| Formula | System | Method | Remark | Result |
|---|---|---|---|---|
| Sr–Rh pair (neutral atoms, isolated) | lowest electronic state found, unrestricted calculation | scalar-relativistic r2SCAN | spin-contaminated, so the true ground state's may differ | N↑ − N↓ at 0.4 Å separation 1 |
| Ca–Ru pair (neutral atoms, isolated) | lowest electronic state found, unrestricted calculation | scalar-relativistic Hartree-Fock | unlike r2SCAN's | N↑ − N↓ at 1.6 Å separation 2 |